Computed values

cubic titanium nickel silicide TiNiSi [F4̄3m], (110) surface plane, 3.9 Å thin film | PBEsol | γ_surf 2.47 J m-2